formula & symmetry & case & theory & density of states N(E) averaged over approximately E$_{F}$ ± 0.4 eV [states/eV per atom] & spin polarization P close to the Fermi level [%] & net spin magnetic moment per cell [μB] & maximum spin magnetic moment on a single atom [μB] \\
\hline
CsMn$_{2}$P$_{2}$ & I4/mmm, no. 139 & copper incorporated on the manganese sublattice ($\mathrm{Cu_{Mn}}$), Cu doping level: 10% & PBE & 0.689 & -53.41 & 14.45 & 2.214 \\